compound, space group, theory, remark, maximum zone-center phonon frequency (no LO-TO splitting) [cm^-1]
Rb2PtF4Cl2, I4/mmm, r2SCAN, without LO-TO splitting, 566